Simulation summary

| Crystal | Symmetry | Case | Theory | Remark | Result |
|---|---|---|---|---|---|
| L12 Pd3Ag | - | (111) facet, d_slab = 11.3 Å | r2SCAN | - | average nearest-neighbor distance 2.771 Å; distance between the top and bottom atomic planes of the slab 9.297 Å; shortest nearest-neighbor distance 2.763 Å |
| GaSiO3 | P-31m, #162 | (11-20) facet, d_slab = 7.0 Å | HSE06 | - | electron affinity 3.5 eV |
| Mn4Rh4CoIr3Si4 | P-43m, #215 | - | r2SCAN | - | density of electronic states g(E) within roughly 0.4 eV on either side of the Fermi level 0.237 states/eV per atom; spin polarization around the Fermi energy 82.53 %; largest atomic spin magnetic moment 3.788 Bohr magnetons; formation energy referenced to the F-43m phases of MnRhCoSi and MnRhIrSi -0.862 meV per atom |
| La2PuB6C3 | R-3m, #166 | - | PET-OMat-S (machine-learned potential) | not the ground state | Debye temperature from elastic constants 534.5 K |
| Au8Ag3Ga2 | Cmmm, #65 | (110) facet, d_slab = 20.9 Å | HSE06 | - | computed band gap Eg 0.0 eV |
| Ru2Ir3Zn | P4/mmm, #123 | (110) facet, d_slab = 5.7 Å | LDA | - | computed band gap Eg 0.0 eV |
| La2Pd3TiSn4 | C222, #21 | lead on the tin site (site 2 of 3), 1-in-12 replacement | SevenNet-0 (machine-learned potential) | - | ΔE_sub 0.6 eV |
| Mo3S2SeTe3 | Cm, #8 | - | r²SCAN+rVV10+SOC | - | hole effective mass (harmonic mean over directions) 1.137 m₀ |
| Li17CoO18 | Cm | close pair | r2SCAN | - | computed widest band gap in the vicinity of the Fermi level 0.476 eV; computed occupied-unoccupied gap 0.476 eV |
| MgIn2Ga9 | P4/mmm, #123 | germanium on the indium site, 1-in-8 replacement | HSE06 | - | density of electronic states g(E) within roughly 0.4 eV on either side of the Fermi level 0.330 states/eV per atom |
| Ba2OsHO6 | Cm | neutral O vacancy (site 5 of 5), 30-atom cell, from the pure elements | r2SCAN | not the ground state; doubtful | formation energy E_f 2.1 eV |
| phi-AgIn2 | I4/mcm | Al substituting for In, 25% Al | r2SCAN | - | lattice constant a 6.722 Å; c 5.645 Å; mean dopant-site bond length (CN = 15) 3.305 Å; atomic volume change ΔΩ/Ω0 -5.637 % |
| C3N2H4I | C2/m, #12 | 2D sheet, N = 2 layers | r²SCAN+D4 | - | computed band gap Eg 2.9 eV |
| Ag2In2Te3Se | C2, #5 | - | PBEsol | - | polycrystalline shear wave velocity 1.554 km s⁻¹; Debye temperature from elastic constants 164.9 K |
| Nb2RhCo | P4/mmm, #123 | - | LDA | - | density of electronic states g(E) within roughly 0.2 eV on either side of the Fermi level 0.935 states/eV per atom |
| AgGaSTe | Cc, #9 | - | PBEsol | - | polycrystalline shear wave velocity 1.871 km s⁻¹; Debye temperature from elastic constants 214.1 K |
| V2Si2O7 | Fd-3m, #227 | - | PBEsol | - | largest atomic spin magnetic moment 1.653 Bohr magnetons |
| AgSeF5 | Cc, #9 | chlorine on the fluorine site (site 5 of 5), 1-in-20 replacement | PBEsol | doubtful: a label or description may not fit the structure that was computed | mean nearest-neighbor distance dNN of the dopant site 2.416 Å |
| Ti3Cu2Al4 | C2/m, #12 | (001) facet, d_slab = 13.5 Å | PBEsol | - | specific surface energy 1.8 J/m^2 |
| Y4SnC2Bi | P-6m2, #187 | neutral vacant carbon site, supercell of 32 atoms | r2SCAN | - | mean radial shift ⟨Δr⟩ of the defect's first neighbours (negative if inward) 0.091 Å; largest displacement magnitude among host-lattice atoms 0.206 Å |
| tristrontium dibismuthide (Sr3Bi2) | R-3, #148 | - | PET-OMat-S (machine-learned potential) | - | K0 25 GPa |
| Sn2SSe3 | Cm, #8 | 2D sheet, N = 2 layers | r²SCAN+D3(BJ) | doubtful | ionisation energy 6.2 eV |
| Nb2PtSi2 | C2/m, #12 | cobalt on the platinum site, 1-in-6 replacement | HSE06 | - | density of electronic states g(E) within roughly 0.4 eV on either side of the Fermi level 0.289 states/eV per atom |
| CoCu8 | I4/mmm, #139 | (001) facet, d_slab = 3.6 Å | HSE12s | doubtful | density of electronic states g(E) within roughly 0.2 eV on either side of the Fermi level 0.304 states/eV per atom |